Computed values

surface step CH3C(C)CH* → CH3CC* + CH* on aluminum/copper-terminated θ-CuAl2(101)
functional: harmonic transition-state theory on RPBE//rev-vdW-DF2
log10 of the forward rate constant in s⁻¹ (200 °C): -4.2
log10 of the forward rate constant in s⁻¹ (300 °C): -1.2
log10 of the forward rate constant in s⁻¹ (400 °C): 0.9
log10 of the backward rate constant in s⁻¹ (300 °C, per site at unit coverages): 8.1